Calculated properties

We ran PET-OMat-S (machine-learned potential) on Co2Pt2Cu3 (C2/m) and found that its energy of formation is 0.0 eV per atom.